Calculated properties

Calculations on the rhombohedral Ti3VCN3 (11-20) surface (R3m) (7.4 Å thick film) with r²SCAN+D3(BJ) (remark: doubtful: it includes the strain energy of another functional's geometry) yield a surface formation energy of 3.51 J/m^2.
With vdW-DF-C09, we obtain for the orthorhombic Fe2HfSi2 (010) surface (Pbcm) (10.4 Å thick film) (remark: doubtful: it includes the strain energy of another functional's geometry) a surface formation energy of 2.87 J/m^2.
With HISS, we obtain for the (10-10) surface of Pt5Ni (P-62m) (12.2 Å film) (remark: doubtful: it includes the strain energy of another functional's geometry) a surface formation energy of 1.87 J/m^2.
Calculations on the (0001) surface of C40 CrSi2 (P6222) (10.5 Å film) with SevenNet-l3i5 (machine-learned potential) yield a surface formation energy of 1.40 J/m^2.
Calculations on the tetragonal SrRh2SiGe (110) surface (P4/nmm) (4.2 Å thick film) with PBEsol yield a surface formation energy of 1.23 J/m^2.
With BLYP, we obtain for the (010) surface of Au4Cu5Zn (C2/m) (3.9 Å film) (remark: doubtful: it includes the strain energy of another functional's geometry) a surface formation energy of 0.86 J/m^2.
With r²SCAN+rVV10, we obtain for the monoclinic Hf2Mo2C3 (001) surface (C2/m) (15.6 Å thick film) a surface formation energy of 2.69 J/m^2.
Calculations on the hexagonal Ag3Te (10-11) surface (P63/mmc) (10.6 Å thick film) with PBEsol yield a surface formation energy of 0.28 J/m^2.
With HISS, we obtain for the (100) surface of SrMg2Bi2 (C2/m) (9.8 Å film) (remark: doubtful: it includes the strain energy of another functional's geometry) a surface formation energy of 0.75 J/m^2.
Calculations on the (110) surface of AlBiS2 (P2/c) (9.6 Å film) with rev-vdW-DF2 (remark: doubtful: it includes the strain energy of another functional's geometry) yield a surface formation energy of 0.73 J/m^2.
Calculations on the monoclinic LiFeSn2O6 (001) surface (C2/c) (5.5 Å thick film) with r²SCAN (remark: not the ground state) yield a surface formation energy of 1.15 J/m^2.
Calculations on the trigonal Ag4CuIn (11-20) surface (P3m1) (8.8 Å thick film) with r²SCAN yield a surface formation energy of 0.75 J/m^2.
With PET-MAD-S 1.6 (machine-learned potential), we obtain for the orthorhombic Hg3STe2 (010) surface (Imm2) (13.4 Å thick film) a surface formation energy of 0.16 J/m^2.
Calculations on the orthorhombic IrNi5 (010) surface (Amm2) (6.4 Å thick film) with PBEsol yield a surface formation energy of 2.70 J/m^2.
Calculations on the tetragonal potassium tetrahydridoborate (100) surface (7.0 Å thick film) with LAK (remark: doubtful: it includes the strain energy of another functional's geometry) yield a surface formation energy of 0.30 J/m^2.
Calculations on the orthorhombic LaAu (001) surface (Pnma) (11.8 Å thick film) with SCAN+rVV10 (remark: doubtful: it includes the strain energy of another functional's geometry) yield a surface formation energy of 1.21 J/m^2.